Na2CaMgSb2 (Pmc21, orthorhombic); DFT-HSE06; calculated least direct gap 1.49 eV
Li3B7O12 (P-1, triclinic); DFT-HSE06; calculated least direct gap 7.50 eV
K2Pd(CN)4 (I41/amd, tetragonal); DFT-HSE06; calculated least direct gap 5.81 eV; density 2.23 g/cm³; energy above competing phases 86 meV/atom
MgTaO2N (Cc, monoclinic); DFT-HSE06; calculated least direct gap 4.03 eV